Computed values

Cr4BC (#127)
functional: r2SCAN+rVV10
DOS within ~0.4 eV of EF: 0.770 states/eV per atom

Zr4S2Se5Te (P3m1), +1.5% biaxial strain in the (0001) plane
functional: LDA
remark: doubtful
DOS within ~0.4 eV of EF: 0.270 states/eV per atom

NbPt4Se8Te2 (#156), (0001) plane strained biaxially by +0.8%
functional: LDA
DOS within ~0.4 eV of EF: 0.368 states/eV per atom

ZrPt2In intermetallic (#131)
functional: r2SCAN+SOC
DOS within ~0.4 eV of EF: 0.577 states/eV per atom

BaPb6 intermetallic (#63)
functional: vdW-DF2
DOS within ~0.4 eV of EF: 0.494 states/eV per atom

Pd5Al3 intermetallic (#65)
functional: PBEsol
DOS within ~0.4 eV of EF: 0.320 states/eV per atom

SiPdGe (#62)
functional: LDA
DOS within ~0.4 eV of EF: 0.281 states/eV per atom

Nb3VO8 (Pmmm)
functional: rSCAN
DOS within ~0.4 eV of EF: 0.406 states/eV per atom
spin polarization near the Fermi level: 46.66 %
largest local magnetic moment (spin contribution): 2.006 μ_B

Ag2As2S7 (C2/m), on the lattice of Ag2P2S7
functional: SCAN+rVV10
DOS within ~0.4 eV of EF: 0.511 states/eV per atom

ZrTi3Se8 (R-3m)
functional: LDA
DOS within ~0.4 eV of EF: 0.305 states/eV per atom

yttrium scandium gallium selenide Y3ScGa2Se6 (#8)
functional: PBEsol
DOS within ~0.4 eV of EF: 0.476 states/eV per atom

zirconium vanadium nickel silicide Zr2VNi4Si4 (#44)
functional: SOGGA
DOS within ~0.4 eV of EF: 0.607 states/eV per atom
spin polarization near the Fermi level: 13.35 %
largest local magnetic moment (spin contribution): 0.769 μ_B

Ca3Cu2O4Cl2 (#139), (100) plane strained biaxially by -2%
functional: LAK
DOS within ~0.4 eV of EF: 0.142 states/eV per atom

NbIrCuAl (P-43m)
functional: r²SCAN
DOS within ~0.4 eV of EF: 0.414 states/eV per atom
configurational energy (F-43m ordering taken as zero): 104.7 meV/atom

tantalum niobium molybdenum carbide TaNb6MoC4 (#156)
functional: LDA
DOS within ~0.4 eV of EF: 0.475 states/eV per atom

La2AsSe (#15)
functional: PBEsol
DOS within ~0.4 eV of EF: 0.422 states/eV per atom
configurational energy (Pmmn ordering taken as zero): -4.142 meV/atom